First-principles data

## Ga6AlSb7 (gallium aluminum antimonide) (P1, no. 1), Ga_Sb^{0} center (site 2 of 7), supercell size: 28 atoms, reference: pure elements
PBEsol+D3 results
remark: doubtful: it includes the strain energy of another functional's geometry
formation energy: 1.26 eV

## Zn2In3, (100) film, about 11 Å thick, with Ga for the outermost In
DFT-PBEsol results
calculated band gap: 0.00 eV

## Zr-Ti-Zn-Ga compound ZrTiZnGa (F222, no. 22)
PBEsol+DMFT results
calculated band gap: 0.00 eV

## Mg2Y3Sc (P4/mmm), (101) surface, 3.5 Å film
DFT (LDA) results
density of states within about 0.2 eV of the Fermi level: 2.572 states/eV per atom